Simulation summary

PBEsol+SOC gives Al2Y in Fd-3m, No. 227 a mean density of states in a window of roughly ±0.2 eV centred on EF of 0.600 states/eV per atom.